DFT results

Q: What does PBEsol give for the band of the Si-N stretch of NH bonded to Mo and Si (mixed with the Mo-N stretch of NH bonded to Mo and Si; motion of the slab's own bonds; one mode per cell) at the reacting site after the step N-H* + MoO2Cl2 → N-MoO2Cl* + HCl on (2×1)-reconstructed Si(100) surface with each dimer capped by one NH2 and one H and all NH2 on the same side of the row (1.2 nm² cell) (remark: the product may have lower forms)?
A: The mean length of the bonds involved in the stretch is 1.779 Å.